Simulation summary

Sn2SeSO10 (#5)
functional: r²SCAN
elastic-constant Debye temperature TD: 364.2 K

YScGe2 (Pmc21)
functional: PBEsol
elastic-constant Debye temperature TD: 401.0 K

Ag2In4BiSbTe4 (#21)
functional: BEEF-vdW
elastic-constant Debye temperature TD: 150.2 K

Li3Al2GaS6 (#8)
functional: r²SCAN
elastic-constant Debye temperature TD: 351.0 K

BeCdSi2P4 (#82)
functional: PBEsol
elastic-constant Debye temperature TD: 491.9 K

BaHCl2 (#10)
functional: PBEsol
elastic-constant Debye temperature TD: 216.2 K

PdAu5Cu8 (Cmmm)
functional: EAM (force field)
elastic-constant Debye temperature TD: 215.7 K

NaNi2In2 (#2)
functional: r²SCAN
elastic-constant Debye temperature TD: 223.8 K

Ti5Nb4 (#69)
functional: PET-MAD-S 1.6 (machine-learned potential)
remark: doubtful: it relaxed to a cell whose proportions differ from the given one's by over 8%
elastic-constant Debye temperature TD: 216.3 K

Ti2CrRh (#123)
functional: LDA
elastic-constant Debye temperature TD: 454.6 K

Ca2NbN3 (#15)
functional: r²SCAN
elastic-constant Debye temperature TD: 497.7 K

KIrS2 (#164)
functional: PBEsol
elastic-constant Debye temperature TD: 317.6 K

CsCaMnCl6 (#5)
functional: PBEsol
elastic-constant Debye temperature TD: 147.6 K

FeCo6Ni2 (#12)
functional: EAM (force field)
elastic-constant Debye temperature TD: 400.8 K

ordered NpAs0.25P0.75 (#229)
functional: MACE-MPA-0 (machine-learned potential)
elastic-constant Debye temperature TD: 179.3 K

TiAlV2C4 (#12)
functional: PBEsol
elastic-constant Debye temperature TD: 964.9 K

Cu3Ta2O8 (#2)
functional: SevenNet-0 (machine-learned potential)
remark: not the ground state
elastic-constant Debye temperature TD: 325.1 K

Na2LaSbTe4 (#10)
functional: PBEsol
elastic-constant Debye temperature TD: 182.2 K

La3Pd (Cmcm)
functional: PBEsol
elastic-constant Debye temperature TD: 158.4 K

W2SiC (Pmm2)
functional: r²SCAN
elastic-constant Debye temperature TD: 402.6 K

NiGeP3 (Cc)
functional: PBEsol
elastic-constant Debye temperature TD: 480.3 K

Ba2SiS4 (#11)
functional: MACE-MPA-0 (machine-learned potential)
elastic-constant Debye temperature TD: 220.2 K

In4PAsSb2 (#38)
functional: PBEsol
elastic-constant Debye temperature TD: 217.4 K

NaGeP (#186)
functional: PBEsol
elastic-constant Debye temperature TD: 347.7 K